Calculations on CH2NH(ads) → CH2N(ads) + H(ads) on Si-terminated NbSi2(10-12) with harmonic transition-state theory on rev-vdW-DF2 (remark: this method missed its lab check on barriers; the surface itself rearranges) yield a log10 of the forward rate constant in s⁻¹ at 200 °C of 5.7, a log10 of the forward rate constant in s⁻¹ at 300 °C of 7.0, a log10 of the forward rate constant in s⁻¹ at 400 °C of 8.0, a 300 °C reverse rate constant per site at unit coverages, log10(k/s⁻¹) of 1.9 and a log10 of the reactive sticking coefficient at 300 °C of 0.0. With optB88-vdW//r²SCAN+rVV10, we obtain for the reaction [C2H3O2]* + MoOF4 → F* + [C2H3O2]MoOF3 at a full inhibitor layer of acetic acid (bound by AcOH + NH2* → C2H3O2* + NH3; 4.3 per nm²) on a-Si3N4 with 4.3 NH2/nm² and 4.3 NH/nm² (1.16 nm² cell) (remark: not checked against measurements; a higher saddle may lie on the way; an unconfirmed saddle; its edge-sharing tetrahedra may be unusually reactive; one patch of a glass that a learned potential made; the slab has a lower form) an apparent barrier (transition state vs. separated reactants) of 0.54 eV and an activation barrier relative to the adsorbed state of 1.83 eV. Calculations on the band of the Al-O stretch of OH2 bonded to Al (mixed with the motion of the slab's own bonds; 2 modes per cell) on OH/H2O-terminated AlN(0001) (3:1 ratio, all surface Al atoms capped) (1.0 nm² cell) with r²SCAN+rVV10 (remark: not checked against measurements; the slab has an unscreened polarization field; noisy force constants) yield an IIR per cell (E ⊥ surface) of 9.3 km/mol. With r²SCAN ΔSCF on r²SCAN+rVV10 geometries, we obtain for a Ru atom (bonded to 4 O, and to Ir of the surface) of intact adsorbed RuO4 on bare Ir(111) slab (coverage 0.98 per nm²) (remark: its lab check passed, but had no case like this; its calibration, in a metal, may not carry over; at best metastable, as a reacted form is lower; less sure for a transition metal in a compound) a Ru 3d5/2 binding energy (referenced to the Fermi level, calibrated to one measured line) of 282.32 eV. Calculations on a full inhibitor layer of chlorotrimethylsilane (bound by SiMe3Cl + H* → SiC3H9* + HCl) on non-crystalline HfO2 with 6.7 surface OH groups per square nanometer (1.19 nm² cell, 2.5 molecules per nm²) with r²SCAN+rVV10 (remark: one patch of a glass that a learned potential made) yield a largest opening diameter after removal of the most weakly bound molecule of 5.1 Å, a projected vdW area of the molecules per unit surface area, overlaps counted once of 0.76, a widest opening diameter of 3.6 Å and an average adsorbate height above the surface (to the top atom of each molecule) of 3.5 Å. Calculations on the gas-phase DEA reaction FeCl2(CO)4 + e⁻ → FeCl(CO)4⁻ + Cl with B2GP-PLYP-D3(BJ)//ωB97X-D3(BJ) (remark: not checked against measurements; the double hybrid and the other functionals disagree) yield a thermochemical onset at 0 K of -2.14 eV. With RPBE, we obtain for a silicon dangling bond back-bonded to three silicon atoms near the interface of HfO2 with Si(001) (0.6 Å into the Si from interface 1, the upper (001) face of Si against HfO2, total charge 0, reaction: Si• + H2O → Si-OH + H) (remark: one path at one site in one model; the released atom ends up bonded, not free; an end point may not be fully relaxed; more than one step, with one saddle converged; not checked against measurements) an apparent activation energy relative to the separated neutral dangling bond and gas-phase H2O of 1.97 eV. With r²SCAN+rVV10, we obtain for Al- and Ta-codoped o-Hf0.5Zr0.5O2 (Pca2₁), Al at 3.12% and Ta at 3.12% of the cation sublattice (stress-free, one quasi-random Hf15Zr15AlTaO64 cell, uniform polarization reversal through the tetragonal structure) a mean anion–cation relative displacement of 0.545 Å and an average dynamical charge per anion along the switching path of -1.96 e. Calculations on a freestanding ZrO2 membrane with (100) faces and 6 cation layers, derived from the monoclinic P21/c polymorph (at -3% biaxial strain, bare) with r²SCAN+rVV10 (remark: not checked against measurements) yield an ECoN in cation layer 1 from the surface (mean of both sides) of 5.5, an ECoN in cation layer 2 from the surface (mean of both sides) of 6.8 and an ECoN in cation layer 3 from the surface (mean of both sides) of 6.8. With PBEsol ΔSCF on HSE06 geometries, we obtain for a Ga atom (bonded to 4 O at 1.84 to 1.91 Å; 3.1 Å into the amorphous In3GaZn2O8 from the interface) in a stack of a-Al2O3 on a-In3GaZn2O8 (remark: atoms' shifts narrowly missed their lab check; one small model of the interface) an EB − ⟨EB⟩ for Ga 2p (average taken inside the amorphous In3GaZn2O8) of -0.43 eV, a Ga 2p binding-energy shift in the initial-state approximation, referenced to the mean line inside the amorphous In3GaZn2O8 layer of -0.46 eV and a final-state term of ΔEB(Ga 2p) relative to the mean line inside the a-In3GaZn2O8 of 0.03 eV. Calculations on the reaction NiCp(NO)(g) + 2 SiH4(g) → NiSi2(s) + 2 C2H2(g) + CO(g) + 3 H2(g) + NH3(g) with r²SCAN+rVV10//rev-vdW-DF2 (remark: this method missed its lab check, putting depositions too far uphill) yield an electronic reaction energy ΔEr of 1.07 eV, a Gibbs reaction energy at 200 °C, all gases at 1 bar each of -1.74 eV, a Gibbs reaction energy at 300 °C, all gases at 1 bar each of -2.30 eV and a Gibbs reaction energy at 400 °C, all gases at 1 bar each of -2.86 eV. Calculations on the Li_i–Zn_Si pair in elemental silicon-I (net spin 1 μB at charge 0 and 0 μB at charge -1) with HSE06 (remark: such values missed their lab check) yield an effective vibrational energy ħΩ of the charge 0 state along the 0/-1 configuration coordinate of 23 meV, a Franck–Condon energy EFC in final charge state -1, from the ground-state geometry of initial charge state 0 of 0.14 eV, a HR factor, q = -1, starting at the q = 0 geometry of 5.2, an effective vibrational energy ħΩ of the charge -1 state along the 0/-1 configuration coordinate of 28 meV and a free-to-bound emission linewidth at 0 K (electron capture in charge state 0) of 0.15 eV.